First-principles data

We ran r2SCAN+rVV10 on an In atom (bonded to 4 Mo of the surface) of reacted InCl3 (split into In (on Mo) and 3 × Cl (on Mo)) on uncovered (110) face of molybdenum (coverage 0.89 per nm²) (remark: other products may be lower) and found that its distance from In to the nearest surface Mo atom is 2.79 Å, its longest adsorbate–surface In–Mo bond is 3.15 Å and its height h above the top non-H atom of the adsorbate-free slab is 2.3 Å.